{"compound": "amorphous In-Ga-Zn oxide (In:Ga:Zn = 2:3:1)", "system": "Ga atom (bonded to 5 O; 3.09 Å from the defect) at an O vacancy (charge +2; the missing O was bonded to 2 In and 1 Ga; nearest metals In at 2.1 Å, In at 2.4 Å, Ga at 2.8 Å, Ga at 3.1 Å and Zn at 3.3 Å)", "method": "LAK on r²SCAN geometries", "remark": "such values missed their lab check; a learned potential made the glass; includes a lasting rearrangement of the glass", "⁷¹Ga quadrupolar coupling constant C_Q [MHz]": 10.1}
{"compound": "amorphous In-Ga-Zn oxide (In:Ga:Zn = 3:2:1)", "system": "O atom (bonded to 1 Ga and 2 Zn; 2.96 Å from the defect) at interstitial H (charge -1; as a hydroxyl; nearest metals Zn at 2.2 Å, Zn at 2.4 Å, Zn at 2.5 Å, In at 3.0 Å and In at 3.1 Å)", "method": "r2SCAN", "remark": "such values missed their lab check; a learned potential made the glass; the structure isn't a minimum in HSE06; it may ionize in a larger cell; metals trap two of the electrons, and in HSE06 such forms are almost never as stable as charge +1", "¹⁷O quadrupole coupling constant (C_Q) [MHz]": 4.44, "electric field gradient asymmetry parameter": 0.88}
{"compound": "F on O's site in amorphous In-Ga-Zn oxide (In:Ga:Zn = 3:1:2)", "system": "at an O site originally bonded to Zn at 1.94 Å, Ga at 1.95 Å, Zn at 2.06 Å, In at 2.24 Å", "method": "HSE06 (relaxed in HSE06)", "remark": "a learned potential made the glass; not checked against measurements; one site in one model; one of its charges may have a lower form; may include the glass's own relaxation; includes a lasting rearrangement of the glass", "(+1/−1) CTL below the CBM [eV]": -1.80}
{"compound": "diamond cubic elemental silicon", "space_group": "Fd3̄m", "system": "nearest-neighbor Zn_Si–Zn_Si pair, net magnetization 1 μB (q = -1), 0 μB (q = -2)", "method": "HSE06", "remark": "such barriers missed their lab check, and real ones can be far lower", "classical e⁻ capture barrier (CCD curve crossing, q_initial = -1) [eV]": 0.90, "ΔEb for e⁻ capture (Marcus), initial charge state -1 [eV]": 1.36}
{"compound": "[WOCl(OH)₄]²⁻ in aqueous solution", "system": "S = 1/2 state in an octahedral environment", "method": "ωB97M-V/SMD//B3LYP-D4 with no outer waters", "Wiberg index for the tungsten–chlorine bond": 0.43, "W–oxo bond order (Wiberg)": 1.62, "lowest W–OH Wiberg bond index": 0.53, "largest W–hydroxide Wiberg bond order": 0.69}
{"compound": "6-fold site of α-AlF₃(011̄2)", "system": "reaction Al* + 3 F* + 2 Hacac(g) → Al vacancy + AlF(acac)2(g) + 2 HF(g) at a top Al atom (originally bonded to 6 F), 1.92 nm² supercell", "method": "r²SCAN+rVV10", "remark": "this method missed its lab check on which materials etch", "overall reaction energy, normalised to the number of atoms removed [eV]": 4.65}
{"compound": "clean α-Al₂O₃(0001)", "system": "ligand transfer O* + TiF4 → O-TiF3* + F*, which hands F to a top Al atom (originally bonded to 3 O), 1.37 nm² supercell", "method": "RPBE//r²SCAN+rVV10", "remark": "not checked against measurements; a higher saddle may lie on the way", "activation energy from the adsorbed state [eV]": -0.02, "ETS − E_separated reactants [eV]": -2.77, "energy barrier for the back reaction [eV]": 0.24}
{"compound": "interstitial Ga near the interface of amorphous HfO2 on amorphous InGaZn4O7", "system": "6.8 Å into the amorphous InGaZn4O7 from interface 1, bonded to 5 O at charge +3, Fermi level at the VBM of amorphous InGaZn4O7, against α-Ga", "method": "r2SCAN", "remark": "one site in one model; includes a wider rearrangement of the stack; the defect moves or rebonds away from this site; not converged with the cell's size; not checked against measurements", "defect formation energy E_f for q = +3 [eV]": -5.35}
{"compound": "Ge(111) with a full monolayer of H in on-top sites", "system": "gain peak (mostly the antisymmetric deformation of CH3 bonded to Si) in the infrared difference spectrum (after less before, reacting groups only, field normal to the surface, 20 cm-1 line width) of the step Ge-H* + SiMe3(NMe2) → Ge-SiMe3* + HNMe2, 1.2 nm² surface cell", "method": "r²SCAN+rVV10", "remark": "the product may have lower forms", "harmonic frequency [1/cm]": 1451}
{"compound": "gaseous PH2I", "system": "name: iodophosphine", "method": "binary-encounter-Bethe (BEB) theory on G0W0 levels//ωB97X-D3(BJ)", "remark": "not checked against measurements", "total ionisation cross section σ_ion for 70 eV electrons [Å²]": 10.1, "total ionisation cross section σ_ion for 100 eV electrons [Å²]": 9.21, "total ionisation cross section σ_ion for 200 eV electrons [Å²]": 6.65, "total ionisation cross section σ_ion for 500 eV electrons [Å²]": 3.63, "total ionisation cross section σ_ion for 1000 eV electrons [Å²]": 2.13}
{"compound": "amorphous In-Zn mixed oxide with a molar In-to-Zn ratio of 5:1", "system": "O atom (bonded to 3 In and 1 Zn; 3.39 Å from the defect) at an O vacancy (charge 0; the missing O was bonded to 3 In; nearest metals In at 1.6 Å, In at 1.7 Å, In at 2.0 Å and In at 3.8 Å)", "method": "HSE06 on r²SCAN geometries", "remark": "such values missed their lab check; a learned potential made the glass; the sign means little, as η is near 1", "¹⁷O quadrupole coupling constant (C_Q) [MHz]": 2.81}
{"compound": "amorphous In-Ga-Zn-O (In:Ga:Zn = 5:1:6)", "system": "Zn atom (bonded to 5 O at 1.95 to 2.24 Å), quenched sample no. 5, free of defects", "method": "LAK on r²SCAN geometries", "remark": "such values missed their lab check; a learned potential made the glass; the sign means little, as η is near 1", "⁶⁷Zn NMR quadrupolar coupling parameter C_Q [MHz]": 25.3}
{"compound": "non-crystalline Ru₄₈Si₁₂O₄₀", "system": "melt-quenched, static structure", "method": "LDA + Kubo-Greenwood on PBEsol geometries", "remark": "the same calculation in r2SCAN missed its lab check on glasses; the true value may be far higher, owing to localization; its elements have begun to separate, so it may depend on the cell's size; not fully relaxed; a learned potential made the glass", "residual dc resistivity [μΩ cm]": 319}
{"compound": "gas-phase dissociative ionization e⁻ + ZrCp(NMe2)3 → ZrCp(NMe2)2 + NMe2⁺ (rearranged) + 2 e⁻", "method": "B2GP-PLYP-D3(BJ)//ωB97X-D3(BJ)", "remark": "not checked against measurements", "thermodynamic threshold energy at 0 K [eV]": 9.41}
{"compound": "TiSi2", "space_group": "Fddd", "system": "Ir on Ti's site, rich limits set by the pure elements or spontaneous vacancies, ignoring other compounds", "method": "r2SCAN", "remark": "not checked against measurements", "heat of solution of bulk iridium at the Ti-rich limit [eV]": 0.72, "heat of solution of bulk iridium at the Si-rich limit [eV]": -0.87}
{"compound": "gaseous ZnMe(OiPr)", "system": "name: isopropoxo(methyl)zinc", "method": "binary-encounter-Bethe (BEB) theory on G0W0 levels//ωB97X-D3(BJ)", "remark": "this method missed its lab check", "peak total electron-impact ionisation cross-section [Å²]": 16.5}
{"compound": "Zn2SnO4 (P4122) with Hf on 6.25% of the Sn sites (7.7×10²⁰ cm⁻³)", "system": "periodic array of neutral dopants, at the undoped r2SCAN lattice, no spin-orbit coupling", "method": "TASK on r²SCAN geometries", "remark": "not checked against measurements", "rms electron–impurity matrix element times supercell volume at momentum transfer 0.63 Å⁻¹, 1.11 eV from the band edge [eV Å³]": 59}
{"compound": "reaction of H₂O₂ with Sc(OH)F(H₂O)–OSc(OH)₂(H₂O) (model compound for Sc₂O₃) in water that cleaves the Sc–O linkage but not the reagent's O–O bond", "system": "pathway with the entering group first bound to the metal, at 1 M etchant with 3 more explicit waters", "method": "ωB97M-V/C-PCM//B3LYP-D4", "remark": "this method missed its lab check; the change with temperature is unreliable; the metal has fewer neighbors than in many solids, so may react far more easily than its film; the metal may hold too few waters; ωB97M-V's barriers on metals are below measured ones; forms with a further bridge, which can be much lower, were left out", "log10 of the per-bond transition state theory rate in s⁻¹ at 80 °C in 1 M etchant": 5.8}
{"compound": "reaction AlCpCl2* → AlCpCl* + Cl* on Al-terminated NiAl(100)", "method": "r²SCAN+rVV10//rev-vdW-DF2", "remark": "this method puts whole depositions too far uphill; an adsorbate's ring lies on the surface, and has nearly left its metal", "reaction energy at infinite separation of the adsorbed species [eV]": -0.29}
{"compound": "reaction SiH₂I₂* → SiHI₂* + H* on Co/Si-terminated CoSi(100) precovered with 1.9 (EtCp) per nm²", "system": "supercell area of 1.56 nm²", "method": "rev-vdW-DF2", "Si–H distance in the transition state, breaking bond [Å]": 2.42, "magnitude of the TS imaginary frequency with the slab atoms held fixed [1/cm]": 440, "total net Bader charge of the adsorbed species in the TS geometry [e]": -0.34, "ZPE correction to Ea,fwd [eV]": -0.06}
{"compound": "In on Si's site near the interface of pseudomorphic Si0.75Ge0.25 on Si(001)", "system": "3.4 Å from interface 1 on the Si₀.₇₅Ge₀.₂₅ side", "method": "HSE06", "remark": "one site in one model; one charge is only metastable; this method missed its lab check", "(0/-1) charge transition level above the VBM of Si₀.₇₅Ge₀.₂₅ [eV]": -0.04}
{"compound": "polar o-ZrO₂ with 12.5% of the cations replaced by Ce", "system": "(001) thin film, 0% epitaxial strain, one Zr₂₈Ce₄O₆₄ SQS supercell, lowest unconstrained path found for ferroelectric switching of 32 f.u.", "method": "HSE06 on r²SCAN+rVV10 geometries", "theoretical E_gap (at the transition state) [eV]": 3.99}
{"compound": "Si–N bond cleavage by HF together with H₃O⁺ in the silicon nitride cluster model Si(NHSiH₃)(OH)₂-NHSiH₃ in aqueous solution", "system": "microsolvated by 3 additional H2O, c(preassociated etchant) = 1 mol/L, associative path", "method": "PBE0-D3(BJ)/SMD//B3LYP-D4", "remark": "this method missed its lab check; rough, as its top isn't a saddle; ωB97M-V's Si-N barriers are far below those from measured etch rates", "Gibbs energy of activation at 25 °C taken as the largest increase from the reactants or any preceding minimum [kJ mol⁻¹]": 32.5, "log10 of the Eyring rate constant per bond (s⁻¹) at 25 °C and 1 M preassociated etchant": 7.1}
{"compound": "NF₃ on hydroxylated monoclinic HfO₂(001) with 7.6 bridging OH per nm²", "system": "non-dissociative adsorption, θ = 0.95 nm⁻²", "method": "r²SCAN+rVV10", "remark": "at best metastable, as a reacted form is lower in r2SCAN+rVV10", "shortest N_ads–Hf_surf bond distance [Å]": 2.81, "shortest H···F hydrogen-bond distance (surface O-H donor) [Å]": 2.12, "maximum adsorption-induced F–N bond length change [Å]": -0.022}
{"compound": "molybdenum (Mo)", "space_group": "Im3̄m", "system": "decohesion at a (100) layer of interstitial hydrogen atoms, hydrogen sheet concentration 2.52/nm², equivalent to 1 in every 4 primitive planar cells, neutral supercell, split at an interlayer distance of 1.58 Å", "method": "r2SCAN", "remark": "r2SCAN probably overstates the clean faces' magnetism", "largest local moment μ_max for a cleavage gap opened by 2.2 Å without relaxation [μ_B]": 0.56, "maximum local magnetic moment at large rigid separation [μ_B]": 0.68}
{"compound": "gaseous RuBr2(CO)", "system": "name: dibromo(carbonyl)ruthenium", "method": "G0W0@ωB97X-D3(BJ)//ωB97X-D3(BJ)", "remark": "not checked against measurements", "IE of occupied level 13, numbered from the top with degenerate levels merged [eV]": 13.5, "IE of occupied level 14, numbered from the top with degenerate levels merged [eV]": 16.9, "IE of occupied level 15, numbered from the top with degenerate levels merged [eV]": 16.9, "IE of occupied level 16, numbered from the top with degenerate levels merged [eV]": 19.9, "IE of occupied level 17, numbered from the top with degenerate levels merged [eV]": 23.7, "IE of occupied level 18, numbered from the top with degenerate levels merged [eV]": 35.7}
{"compound": "W-doped Σ3 (112)[11̄0] symmetric tilt grain boundary of fcc Ir", "system": "substitutional at Ir site, 5.52 solute atoms/nm²", "method": "r²SCAN + Landauer transport", "remark": "this method missed its lab check on pure metals' clean boundaries; the solute hardly binds there; the solute's site lies off the boundary plane; may not be converged", "excess specific resistance relative to the clean boundary [fΩ m²]": 0.229, "specific resistance [fΩ m²]": 0.804, "R̄ [%]": 61.6, "ballistic Landauer conductance per unit area [×10¹⁵ S/m²]": 0.7667}
{"compound": "reaction Ni(CH2CHCH2)(Cp)* → Ni(Cp)* + CH2CHCH2* on Ni/Si-terminated NiSi(111) precovered with 4.3 I per nm²", "system": "supercell area of 1.16 nm²", "method": "harmonic transition-state theory on rev-vdW-DF2", "remark": "this method missed its lab check on clean surfaces' barriers; the layer rearranges into a higher form than its reference, and a lower one may exist; may be too fast, as any rise to the separated fragments isn't counted", "200 °C forward rate constant, log10(k/s⁻¹)": 1.2, "300 °C forward rate constant, log10(k/s⁻¹)": 3.3, "400 °C forward rate constant, log10(k/s⁻¹)": 4.8}
{"compound": "InP(110) (clean surface)", "system": "F atom (bonded to P of the surface) of reacted ClF3 (split into Cl (on In and P), 2 × F (on In) and F (on P)), 0.68 nm⁻² coverage", "method": "PBEsol ΔSCF on r²SCAN+rVV10 geometries", "remark": "not checked against measurements; other products may be lower", "F 1s chemical shift referenced to gas-phase ClF₃, mean of 3 F bonded to Cl [eV]": -2.00}
{"compound": "Al₂O₃/Si(001) stack", "system": "Si dangling bond (backed by two Si and one O) with P in place of the Si (charge -1; spin moment 1 μB; 0.8 Å into the Si from the interface; nearest its centre are P at 0.0 Å, Si at 2.2 Å and Si at 2.2 Å) in a stack", "method": "PBEsol on HSE06 geometries", "remark": "atoms' shifts narrowly missed their lab check; one small model of the interface; includes a wider rearrangement of the stack", "initial-state Si 2p binding energy shift due to the defect, for a single atom 3.7 Å from the defect centre [eV]": -0.01, "initial-state O 1s binding energy shift due to the defect, for a single atom 3.7 Å from the defect centre [eV]": -0.26, "initial-state Si 2p BE shift due to the defect for the atom with the lower of 2 distinct values 3.8 Å from its center [eV]": -0.15, "initial-state Si 2p BE shift due to the defect for the atom with the higher of 2 distinct values 3.8 Å from its center [eV]": -0.07, "defect-induced initial-state Si 2p binding-energy shift averaged over 2 atoms 3.9 Å from the defect center [eV]": -0.08, "initial-state O 1s binding energy shift due to the defect, for a single atom 3.9 Å from the defect centre [eV]": -0.01}
{"compound": "SiH₃CH₃ adsorbed on the Si-terminated NiSi₂(111) surface precovered with 15.6 Si atoms/nm²", "system": "supercell area of 1.15 nm²", "method": "r²SCAN+rVV10//rev-vdW-DF2", "remark": "the same calculation in rev-vdW-DF2 missed its lab check on clean surfaces", "adsorption energy E_ads (negative = bound) [eV]": -0.24, "shift in adsorption energy vs. the clean surface (positive if weaker) [eV]": 0.03}
{"compound": "SnF₄ bulk phase", "space_group": "I4/mmm", "system": "etch reaction SnF4(s) + 4 HBr(g) → SnBr4(g) + 4 HF(g)", "method": "r²SCAN+rVV10", "overall reaction energy, normalised to the number of atoms removed [eV]": -0.03}